Calculated properties

| crystal | system | functional | remark | Ir vacancy formation energy [eV] |
|---|---|---|---|---|
| Ir self-diffusion along the coincidence interface of Ir(111) with bcc Ta(110) | matched at 6:5 surface cells, rotated by 19.5°, Ta strained by 0.8% and -1.3% | r2SCAN | this method missed its lab check; an idealized interface; metastable, as the host can rebuild around the defect | 1.45 |